First-principles data

TaTe2, V substituting for Ta in a sheet, 1 in 12; mBEEF (remark: doubtful: it includes the strain energy of another functional's geometry); energy of substitution: -0.96 eV
strontium calcium hafnium oxide Sr3CaHf4O12 (Pm), titanium-on-hafnium substitution (site 2 of 2), 1/8 substitution; PET-OMat-S+D3(BJ) (machine-learned potential); energy of substitution: 1.56 eV
TiCaGe2O7 (C2), fluorine-on-oxygen substitution (site 2 of 4), 1/21 substitution; hybrid DFT (HSE06) (remark: doubtful: it includes the strain energy of another functional's geometry); energy of substitution: 0.33 eV
Ti4O5 (I4/m), Pb substituting for Ti, 1 in 16; hybrid DFT (HSE06) (remark: doubtful: the cell isn't fully relaxed); energy of substitution: 6.01 eV
Ir4La2GeAs3 (P-4m2), tin-on-germanium substitution, 1/4 substitution; DFT (PBEsol); energy of substitution: 0.95 eV
titanium tantalum niobium carbide TiTa4NbC6 (Pmm2), manganese-on-niobium substitution, 1/4 substitution; SevenNet-0 (machine-learned potential); energy of substitution: 1.97 eV
β-TaNO (P21/c), La substituting for Ta, 1 in 8; hybrid DFT (HSE06); energy of substitution: 2.81 eV
YBa2O3F (P4/nmm), strontium-on-barium substitution (5-fold site), 1/8 substitution; r2SCAN-L (remark: doubtful: it includes the strain energy of another functional's geometry); energy of substitution: 0.16 eV
Mn-Fe-Al compound MnFeAl2 (I-4m2), germanium-on-aluminum substitution (site 2 of 2), 1/18 substitution; TM (remark: doubtful: it includes the strain energy of another functional's geometry); energy of substitution: -0.05 eV
zircon-type scandium vanadate (I4_1/amd), tantalum-on-vanadium substitution, 1/6 substitution; hybrid DFT (HSE06) (remark: doubtful: it includes the strain energy of another functional's geometry); energy of substitution: -0.51 eV
zirconium niobium selenide ZrNbSe4, antimony-on-zirconium substitution in a sheet, 1/6 substitution; DFT (r2SCAN); energy of substitution: 3.94 eV
SiSn (Cm), bismuth-on-tin substitution (site 5 of 5), 1/15 substitution; vdW-DF-C09 (remark: doubtful: it includes the strain energy of another functional's geometry); energy of substitution: 0.94 eV